Computed values

r²SCAN+rVV10 gives NO2 on the bare copper (111) surface (1.14 intact molecules per nm²) a shortest bond from adsorbate O to surface Cu of 1.99 Å and a largest change in N-O bond length on adsorption of 0.058 Å.

r2SCAN predicts that the (431) twin boundary in β-Sn (remark: r2SCAN puts another bulk phase lower; a lower structure may exist) has a radius of the largest interstitial hole, to the nearest nucleus of 2.69 Å.

LAK on r²SCAN geometries gives an O atom (neighbours Zn at 1.97 Å (which has 4 O), Ga at 1.99 Å (3 O), Ga at 2.01 Å (4 O), Zn at 2.11 Å (4 O); 4.8 Å from the defect) at an O vacancy holding one H (charge 0; as H on metal; the missing O was bonded to 2 Ga and 1 Zn; nearest metals Ga at 1.8 Å, Zn at 2.0 Å, Ga at 2.9 Å, Zn at 3.0 Å and Zn at 3.1 Å) in amorphous Ga-Zn oxide (Ga:Zn = 1:1) (remark: not checked against measurements; a learned potential made the glass; this form is never the stable one in HSE06) an isotropic ¹⁷O hyperfine coupling of -73.3 MHz, a principal ¹⁷O hyperfine value (smallest in size) of -62.1 MHz, a principal ¹⁷O hyperfine value (middle in size) of -62.6 MHz and a principal ¹⁷O hyperfine value (largest in size) of -95.1 MHz.

r2SCAN gives Ti segregated to the coincidence interface between Ru(0001) and O-terminated alpha-quartz SiO2(0001) (A = 0.82 nm² per solute, coincidence lattice of 13:4 surface meshes, azimuthal rotation 13.9°, SiO2 strained by -0.9% and -0.9%) (remark: this method missed its lab check; an idealized interface, with no sites tried inside the SiO2; a lower, rearranged form isn't counted; the fracture surfaces are metastable; the bare oxygen-rich face may have a lower form) a Rice-Wang change in the work of separation per solute atom (negative if embrittling) (solute on the Ru fracture surface) of 2.08 eV and a change in the work of separation per area (solute on the Ru fracture surface) of 0.40 J/m².

RPBE on rescaled r²SCAN geometries gives a freestanding 1.12-nm-thick (111)-oriented thin film of cobalt disilicide (space group Fm-3m, #225) (11-layer slab, Si-terminated on both sides, outermost Si–Si interlayer spacing 1.53 Å before relaxation, transport along [10-1] at 300 K) (remark: not checked against measurements) a ballistic conductance per width (Fermi level shifted by -0.2 eV) of 11.2 G₀/nm, a ballistic conductance per width (Fermi level shifted by -0.1 eV) of 10.1 G₀/nm, a ballistic conductance per width (Fermi level shifted by +0.1 eV) of 10.1 G₀/nm and a ballistic conductance per width (Fermi level shifted by +0.2 eV) of 9.77 G₀/nm.

r²SCAN on r²SCAN+rVV10 geometries predicts that an N atom (in C4H11NSi; bonded to 2 C and Si; accepting an H bond from O) of the adsorbed product of the step O-SiMe2(NMe2)* + H → O-SiMe2(NMeCH2)* + H2 (earlier: SiMe2(NMe2)2 binds at O-H and loses NMe2 as HNMe2) on SiO2(101) (α-cristobalite, single SiOH: 4.9 nm⁻²) (at a coverage of 0.61/nm²) (remark: the product may have lower forms) has a Bader charge of N (ground state) of -1.55 e, a Bader charge of N (with the core hole, counting its charge) of -1.35 e and an adsorbate's gain of Bader electrons with the core hole (which overstates the charge transfer) of 0.11.

PBEsol predicts that zinc blende Al0.67Sc0.33N with Zn on 18.8% of the cation sites and compensating vacancies on 6.25% of the N sites (stress-free, one quasi-random Al23Sc16Zn9N45 cell) (remark: not checked against measurements) has an energy relative to the wurtzite phase of 114.7 meV per formula unit.

PBEsol + Landauer transport predicts that Cl at the Σ7 (21-30)[0001] STGB in hcp Ru (occupying Ru lattice sites, 1.64 solutes per nm²) (remark: the same calculation in r2SCAN missed its lab check on pure metals' clean boundaries) has a specific resistance added to the clean boundary's of 0.18 fΩ m², a specific resistance of 0.760 fΩ m², a mean electron reflection probability of 52.6 % and a Landauer conductance per area of 0.6918 ×10¹⁵ S/m².

rev-vdW-DF2//r²SCAN+rVV10 gives the reaction Zr(HCOO)3* + F* → Zr vacancy + ZrF(HCOO)3(g) at a top Zr atom (originally bonded to already come out onto the surface, 6.4 Å from its site, and has 6 F) on fluorinated monoclinic ZrO2(-111) surface at a F coverage of 18.0 nm⁻² (rebuilt surface, 1.33 nm² simulation cell) (remark: not checked against measurements; includes a rearrangement of the surface; the surface has many rebuilt forms, and lower ones may exist; the surface is metastable, as it has a lower form) a desorption energy of the etch product of 2.96 eV.

ωB97M-V/C-PCM//B3LYP-D4 predicts that the aqueous cleavage of the Si-As bond of Si(OH)3-AsH2 (a cluster model of arsenic-doped silicon) by HF (3 added explicit waters, c(etchant) = 1 mol/L, along the associative path) (remark: this method missed its lab check) has a Gibbs energy of the reactant complex relative to the separated reactants (25 °C) of 21.9 kJ/mol, a Gibbs energy of the first transition state relative to the separated reactants (Si-F forms, 25 °C) of 64.3 kJ/mol, a Gibbs energy of the first intermediate relative to the separated reactants (adduct, 25 °C) of 40.3 kJ/mol, a Gibbs energy of the second transition state relative to the separated reactants (Si-As breaks, 25 °C) of 60.4 kJ/mol, a Gibbs energy of the second intermediate relative to the separated reactants (with the bond broken and a new group on the center, 25 °C) of 35.8 kJ/mol and a Gibbs energy of the product complex relative to the separated reactants (25 °C) of -82.6 kJ/mol.

r²SCAN + transition-state theory with r²SCAN vibrations gives Al2Ti (space group Cmmm, #65) (Al-rich by 0.2 at.%, lattice parameter a smaller than b) (remark: this method missed its lab check on diffusion in compounds; may not be converged with the cell's size; uses lower magnetic states in which it wasn't relaxed; a lower path may exist) a Arrhenius activation energy at 300 °C of the net-transport (not tracer) diffusivity of whole formula units (along b) of 3.05 eV, a log10 of the net-transport (not tracer) diffusivity of whole formula units in cm²/s at 100 °C (along b) of -45.4, a log10 of the net-transport (not tracer) diffusivity of whole formula units in cm²/s at 300 °C (along b) of -31.0, a log10 of the net-transport (not tracer) diffusivity of whole formula units in cm²/s at 400 °C (along b) of -27.0, a prefactor of the net-transport (not tracer) diffusivity of whole formula units (along b) of 7e-05 cm²/s and an activation volume of the net-transport (not tracer) diffusivity of whole formula units (along b) of 0.89 atomic volumes.

PBEsol gives Nb at a substitutional site in α-titanium (space group P63/mmc, #194) (remark: this method missed its lab check) a lowest principal value of the elastic dipole (positive if it expands the crystal) of 0.5 eV, a middle principal value of the elastic dipole (positive if it expands the crystal) of 0.5 eV and a highest principal value of the elastic dipole (positive if it expands the crystal) of 2.1 eV.

HSE06+rVV10 on r²SCAN+rVV10 geometries gives one K atom on free-standing monolayer 1T-ZrS2 with two S vacancies, one in each face and as close as they can be (remark: the same calculation in r2SCAN+rVV10 missed its lab check; includes a lasting relaxation of the sheet; the empty opening is metastable) a binding energy (at its deepest site, against the free atom, positive if bound) of 2.72 eV, an energy relative to the free atom (at the transition state for passing through) of -0.57 eV, an energy relative to an adatom on the pristine sheet (at its deepest site) of 0.12 eV and an energy relative to an adatom on the pristine sheet (at the transition state for passing through) of 2.27 eV.

HSE06 gives an O vacancy near the interface of amorphous Al2O3 on amorphous SiO2 (1.4 Å into the amorphous SiO2 from interface 2, at a site bonded to 1 Al + 1 Si) (remark: one site in one model; this method missed its lab check) an isotropic Si-29 hyperfine coupling of the atom with the most spin (charge state +1) of -961.4 MHz.

PBEsol ΔSCF on r²SCAN+rVV10 geometries predicts that a C atom (bonded to 2 O and C) of intact adsorbed tBuCOOH on hydroxylated m-HfO2(-111) slab with 2.3 singly coordinated and 2.3 bridge-bonded OH groups per nm² of surface (at a coverage of 0.76/nm²) (remark: its lab check passed, but had no case like this; at best metastable, as a reacted form is lower; less sure, as electrons probably drifted into a level that the hole pulls down) has a core-level C 1s binding energy (from the vacuum level of the adsorbate-free surface, calibrated to one measured line) of 293.71 eV.

r²SCAN-D4//ωB97X-D3(BJ) predicts that vapor-phase C2F5Cl splitting into neutral CF2Cl and CF3 fragments (parent molecule: chloropentafluoroethane) (remark: not checked against measurements) has a bond dissociation energy at 0 K of 3.59 eV.

PBEsol on rescaled r²SCAN geometries (VASP) gives titanium at a substitutional germanium site at the extrinsic stacking fault on the (111) plane in germanium (space group Fd-3m, #227) (charge state 0, relative to its bulk site) (remark: not checked against measurements) a site energy (1.2 Å from the fault's middle, in cubic stacking) of -0.085 eV, a site energy (2.0 Å from the fault's middle, in hexagonal stacking) of -0.123 eV and a site energy (4.5 Å from the fault's middle, in hexagonal stacking) of -0.137 eV.

scalar-relativistic r²SCAN gives an isolated system of one neutral palladium atom and one neutral iridium atom (Φ = V/V_C, with V_C the bare-nucleus Coulomb repulsion, lowest electronic state found) (remark: not checked against measurements; lacks spin-orbit coupling, which matters here) a screening function (1.1 Å apart) of 0.00335, a screening function (1.2 Å apart) of 0.00227, a screening function (1.3 Å apart) of 0.00153, a screening function (1.4 Å apart) of 0.000999, a screening function (1.5 Å apart) of 0.000632 and a screening function (1.6 Å apart) of 0.000380.

harmonic transition-state theory on optB88-vdW//rev-vdW-DF2 gives the CH3CHC(O)CHCHC* + O* → CH2CHC(O)CHCHC* + OH* step on the (211) surface of Rh (remark: the same calculation in rev-vdW-DF2 missed its lab check on barriers) a log10 of the forward rate constant in s⁻¹ (200 °C, per site at unit coverages) of 0.1, a log10 of the forward rate constant in s⁻¹ (300 °C, per site at unit coverages) of 2.2, a log10 of the forward rate constant in s⁻¹ (400 °C, per site at unit coverages) of 3.7 and a log10 of the backward rate constant in s⁻¹ (300 °C, per site at unit coverages) of -1.7.

transition-state theory on ωB97M-V//r²SCAN+rVV10 with a CCSD(T) cluster correction gives the reaction N-AlMeCl* + NH3 → N-AlCl(NH2)* + CH4 (co-reactant's ligand exchange; following N-H* + AlMe2Cl → N-AlMeCl* + CH4; the grafted Al is bonded to one N and two NH2 of the surface) on β-Si3N4(0001) with 6.0 NH2 and 6.0 NH per nm² (1.50 nm² cell) (remark: r2SCAN+rVV10 missed its lab check on barriers) a log10 of the rate constant of crossing the barrier in s⁻¹ (from the adsorbed state, 300 °C) of -0.5 and a log10 of the rate constant of crossing the barrier in s⁻¹ (from the adsorbed state, 400 °C) of 1.4.

r²SCAN+rVV10 predicts that the etch step (*Si)SiH(OH)2 + H(g) → *Si• + SiH2(OH)2(g) (H• breaking the last Si-Si back bond) on Si(111) terminated with one H per outermost Si atom (surface unit cell of 1.15 nm²) has a zero-point correction to the reaction energy (from the separated reactants to the separated products) of 0.19 eV.

r2SCAN gives a near-interface C dangling bond (top-layer C_Si, three C–C back bonds) in model 4 of polar-face 4H-SiC/SiO2 (0.9 Å into the 4H-SiC from interface 1, the Si face, (0001), of 4H-SiC against SiO2, total charge +1, reaction: C-H + H in a bond of the channel → bare C + H2) (remark: one path at one site in one model; the bonds that change differ from those named; the same calculation in HSE06 missed its lab check) a reverse barrier of 1.00 eV.

r²SCAN+rVV10 gives tetragonal (P42/nmc) Hf0.5Zr0.5O2 with Ba on 3.12% of the cation sites and compensating vacancies on 1.56% of the O sites (clamped to the polar phase's (001) plane at +3% biaxial strain, in its own lowest orientation, one quasi-random Zr16Hf15BaO63 cell) (remark: the tetragonal cell is distorted, and is tetragonal only on average) an effective coordination number of O of 3.0 and a mean bond length of O of 2.130 Å.

r²SCAN on PBEsol geometries predicts that randomly placed Zr vacancies in ZrN (space group Fm-3m) (12.0 per 100 lattice sites, or 24% of the Zr sites) has a rough share of the projected density of states at the Fermi level (on Zr) of 76 % and a rough share of the projected density of states at the Fermi level (on N) of 24 %.